* hydroxylated α-Al2O3(0001), with 5.1 terminal OH and 5.1 bridging OH per nm², surface Al atom (bonded to 3 O, and to Cl of the adsorbate; 1.7 Å below the adsorbate-free surface's top heavy atom) beside reacted SiH2Cl2 (split into ClH3OSi (with OH from the slab, with no bond to the surface) and Cl (on Al)), coverage 0.73 per nm²: PBEsol ΔSCF on r2SCAN+rVV10 geometries (remark: its lab check passed, but had no case like this; other products may be lower) ΔBE(Al 2p3/2) vs. the substrate peak 0.13 eV
* AlN(10-10), with one F on each top Al and one H on each top N, surface Al atom (bonded to 3 N, and to Cl of the adsorbate; 1.5 Å below the adsorbate-free surface's top heavy atom) beside reacted SiH2Cl2 (split into ClFH2Si (with F from the slab, with no bond to the surface) and Cl (on Al)), surface coverage 1.08 nm⁻²: r2SCAN ΔSCF on r2SCAN+rVV10 geometries (remark: its lab check passed, but had no case like this; other products may be lower) ΔBE(Al 2p3/2) vs. the substrate peak 0.35 eV, Al 2p3/2 core-level shift excluding final-state screening, relative to the same line of the substrate 0.16 eV, final-state relaxation term in BE(Al 2p3/2) − BE(substrate Al 2p3/2) 0.19 eV